{"formula": "tetragonal ZrNiAuSi2", "sg": "I-4m2, No. 119", "case": "lattice fixed to that of ZrNiCuSi2", "xc": "HSE06", "density of states within about 0.2 eV of the Fermi energy [states/eV per atom]": 0.236, "shear modulus (VRH average) [GPa]": 90.84, "polycrystalline Young's modulus (Hill) [GPa]": 243.4, "C11 [GPa]": 317.0, "C12 [GPa]": 196.6, "C13 [GPa]": 218.6}
{"formula": "RuPd2NiSi4", "sg": "Pm", "case": "-1% uniaxial strain along [010]", "xc": "HSE06", "density of states within about 0.2 eV of the Fermi energy [states/eV per atom]": 0.143}
{"formula": "CaCoZn3", "sg": "Pm-3m", "case": "at 15 GPa", "xc": "PBEsol+U+SOC", "density of states within about 0.2 eV of the Fermi energy [states/eV per atom]": 0.398}
{"formula": "Cu3Ag3In2", "sg": "R-3m", "case": "-3% biaxial strain in the (10-10) plane", "xc": "PBEsol", "remark": "doubtful: the k-mesh, or the interpolation on it, may be too coarse", "density of states within about 0.2 eV of the Fermi energy [states/eV per atom]": 0.283}
{"formula": "tetragonal TiIrRhIn", "sg": "I-4m2, No. 119", "xc": "optB86b-vdW", "density of states within about 0.2 eV of the Fermi energy [states/eV per atom]": 0.312, "avg. Fermi velocity vF [10⁵ m/s]": 6.021}
{"formula": "tetragonal AgAl2S4", "sg": "P-42m, No. 111", "xc": "PBEsol", "density of states within about 0.2 eV of the Fermi energy [states/eV per atom]": 0.562, "shear modulus (VRH average) [GPa]": 15.65, "polycrystalline Young's modulus (Hill) [GPa]": 42.01, "C11 [GPa]": 61.66, "C12 [GPa]": 50.38, "C13 [GPa]": 29.38}
{"formula": "hexagonal Pd2AgCu2In", "sg": "P-6m2, No. 187", "case": "pressure: 4 GPa", "xc": "MS1", "density of states within about 0.2 eV of the Fermi energy [states/eV per atom]": 0.353}
{"formula": "hexagonal ZrTaGa4", "sg": "P6/mmm, No. 191", "case": "lattice fixed to that of ZrScGa4", "xc": "rev-vdW-DF2", "density of states within about 0.2 eV of the Fermi energy [states/eV per atom]": 0.800}
{"formula": "tetragonal Ta3Nb4", "sg": "I4/mmm, No. 139", "xc": "MVS", "density of states within about 0.2 eV of the Fermi energy [states/eV per atom]": 1.327}
{"formula": "tetragonal RuPtNi2Ge2", "sg": "P4mm, No. 99", "xc": "r²SCAN+rVV10", "density of states within about 0.2 eV of the Fermi energy [states/eV per atom]": 0.782, "spin polarization near the Fermi level [%]": -48.23, "largest atomic spin magnetic moment [μB]": 0.872}
{"formula": "trigonal W2MoO6", "sg": "P-31m, No. 162", "xc": "PBEsol", "remark": "doubtful: the average over energy may be far from the value at the Fermi level itself, and can even change the other way", "density of states within about 0.2 eV of the Fermi energy [states/eV per atom]": 0.428}
{"formula": "tetragonal Hf3FeIr2", "sg": "P4/mmm, No. 123", "case": "+1.2% (001) biaxial strain", "xc": "LDA", "remark": "doubtful", "density of states within about 0.2 eV of the Fermi energy [states/eV per atom]": 0.755}
{"formula": "URhAl", "sg": "P-62m", "case": "+2.25% uniaxial strain along [0001], other dimensions held", "xc": "HISS", "density of states within about 0.2 eV of the Fermi energy [states/eV per atom]": 0.447, "spin polarization near the Fermi level [%]": 8.20, "largest atomic spin magnetic moment [μB]": 1.992, "measured": "unstrained URhAl (ZrNiAl type, P-62m): ordered moment 0.94 μB (for U, polarized neutron diffraction)"}
{"formula": "orthorhombic Sr4Ga3Ge", "sg": "Pmm2, No. 25", "xc": "PBEsol", "density of states within about 0.2 eV of the Fermi energy [states/eV per atom]": 0.749}
{"formula": "orthorhombic Y4NiGa3", "sg": "Imm2, No. 44", "case": "lattice fixed to that of Y4PtGa3", "xc": "HSE06", "density of states within about 0.2 eV of the Fermi energy [states/eV per atom]": 0.575}
{"formula": "A15 V3Au", "sg": "Pm-3n", "xc": "MS-B86bl", "density of states within about 0.2 eV of the Fermi energy [states/eV per atom]": 1.614}
{"formula": "hexagonal Mo2Ir3Co3", "sg": "P-6m2, No. 187", "xc": "mTASK", "remark": "doubtful", "density of states within about 0.2 eV of the Fermi energy [states/eV per atom]": 0.522, "spin polarization near the Fermi level [%]": -30.74, "largest atomic spin magnetic moment [μB]": 1.812}
{"formula": "MnPd", "sg": "P4/mmm", "xc": "r2SCAN", "remark": "not the ground state; doubtful: it relaxed to a cell whose proportions differ from the given one's by over 8%", "density of states within about 0.2 eV of the Fermi energy [states/eV per atom]": 0.375, "avg. Fermi velocity vF [10⁵ m/s]": 7.164, "spin polarization near the Fermi level [%]": -22.59, "largest atomic spin magnetic moment [μB]": 4.236, "measured": "MnPd (CuAuI type, P4/mmm): ordered moment 4.4 μB (for Mn, 298 K, neutron diffraction)"}
{"formula": "monoclinic Ir3TiAl4", "sg": "P2/m, No. 10", "case": "lattice fixed to that of Ir3CuAl4", "xc": "r2SCAN", "density of states within about 0.2 eV of the Fermi energy [states/eV per atom]": 0.341}
{"formula": "TiMo2Se6", "sg": "P3m1", "case": "+5.4% shear strain between [1-100] and [11-20]", "xc": "rev-vdW-DF2", "remark": "doubtful: the average over energy may be far from the value at the Fermi level itself, and can even change the other way", "density of states within about 0.2 eV of the Fermi energy [states/eV per atom]": 0.194}
{"formula": "rhombohedral Ti2V3Rh", "sg": "R-3m, No. 166", "case": "lattice fixed to that of Hf2V3Rh", "xc": "WC", "density of states within about 0.2 eV of the Fermi energy [states/eV per atom]": 0.715}
{"formula": "Au2CoSn", "sg": "Fm-3m", "xc": "optPBE-vdW", "remark": "not the ground state", "density of states within about 0.2 eV of the Fermi energy [states/eV per atom]": 0.919, "avg. Fermi velocity vF [10⁵ m/s]": 3.143, "spin polarization near the Fermi level [%]": -64.37, "largest atomic spin magnetic moment [μB]": 1.706}
{"formula": "L12 trinickel silicide", "xc": "MS-PBEl", "density of states within about 0.2 eV of the Fermi energy [states/eV per atom]": 0.551, "avg. Fermi velocity vF [10⁵ m/s]": 1.621}
{"formula": "anti-CdCl2-type diyttrium carbide", "case": "-0.75% (10-10) biaxial strain", "xc": "SCAN", "density of states within about 0.2 eV of the Fermi energy [states/eV per atom]": 0.769, "avg. Fermi velocity vF [10⁵ m/s]": 2.241}